DFT (r2SCAN) run on amorphous InGaZnO4 (a-InGaZnO4), O atom (bonded to 2 In, 1 Ga and 1 Zn; 3.52 Å from the defect) at an O vacancy (charge +2; the missing O was bonded to 2 In and 1 Zn; nearest metals Zn at 2.0 Å, In at 2.1 Å, In at 2.3 Å, Zn at 2.7 Å and Zn at 3.1 Å) (remark: not checked against measurements; a learned potential made the glass; without the cell's charged background, about 0.2 eV higher per unit of positive charge; with the core hole its sign may differ) finished: initial-state oxygen 1s core-electron binding energy minus its mean value in the film without defects = 0.26 eV, initial-state chemical shift of the O 1s XPS binding energy from the same atom's defect-free value = 0.14 eV